Computed values

bcc Nb
functional: DFT-LDA
density of states within about 0.4 eV of the Fermi level: 1.309 states/eV per atom
highest zone-centre vibration of the computed cell: 226.5 cm⁻¹

TiRh3 (Pm-3m)
functional: DFT-LDA
density of states within about 0.4 eV of the Fermi level: 0.876 states/eV per atom
shear modulus (Hill average): 150.7 GPa
Young's modulus (Hill average): 382.6 GPa
elastic constant C11: 411.7 GPa
elastic constant C12: 209.0 GPa
elastic constant C44: 196.7 GPa

rock-salt TiN (No. 225)
functional: DFT (r2SCAN)
density of states within about 0.4 eV of the Fermi level: 0.407 states/eV per atom
Drude plasma energy (mean over directions): 7.869 eV
resistivity times mean free path, ρλ (mean over directions): 5.988 10⁻¹⁶ Ω m²
measured: plasma energy 7 eV

HfTiC₂ (No. 123)
functional: DFT (PBEsol)
density of states within about 0.4 eV of the Fermi level: 0.161 states/eV per atom
shear modulus (Hill average): 188.1 GPa
Young's modulus (Hill average): 452.9 GPa
highest zone-centre vibration of the computed cell: 656.1 cm⁻¹
energy of mixing from TiC and HfC in the Fm-3m structure: 66.96 meV/atom
Poisson's ratio (Hill average): 0.204

Ta₂TiB₆ (No. 166)
functional: DFT (PBEsol)
density of states within about 0.4 eV of the Fermi level: 0.257 states/eV per atom
shear modulus (Hill average): 247.8 GPa
Young's modulus (Hill average): 584.3 GPa
highest zone-centre vibration of the computed cell: 853.4 cm⁻¹
energy of mixing from TiB2 and TaB2 in the P6/mmm structure: -33.44 meV/atom
Poisson's ratio (Hill average): 0.179

NbV₂B₆ (No. 166)
functional: WC
density of states within about 0.4 eV of the Fermi level: 0.435 states/eV per atom

fcc Ir (No. 225)
functional: PW91
density of states within about 0.4 eV of the Fermi level: 0.940 states/eV per atom

rock-salt ZrC (No. 225)
functional: WC
density of states within about 0.4 eV of the Fermi level: 0.165 states/eV per atom

TiNbC₂ (No. 129), superlattice with a 2 + 2 repeat
functional: DFT (PBE)
density of states within about 0.4 eV of the Fermi level: 0.297 states/eV per atom

rock-salt YSe (Fm-3m)
functional: DFT (PBEsol)
density of states within about 0.4 eV of the Fermi level: 0.459 states/eV per atom
shear modulus (Hill average): 35.05 GPa
Young's modulus (Hill average): 92.86 GPa
elastic constant C11: 226.0 GPa
elastic constant C12: 19.34 GPa
elastic constant C44: 13.49 GPa

B2 ScRu (No. 221)
functional: DFT (PBEsol)
density of states within about 0.4 eV of the Fermi level: 0.845 states/eV per atom
shear modulus (Hill average): 58.07 GPa
Young's modulus (Hill average): 155.0 GPa
elastic constant C11: 261.0 GPa
elastic constant C12: 104.4 GPa
elastic constant C44: 47.47 GPa
measured: Young's modulus 155 GPa (B2)

B2 ScCd (No. 221)
functional: DFT-LDA
density of states within about 0.4 eV of the Fermi level: 0.972 states/eV per atom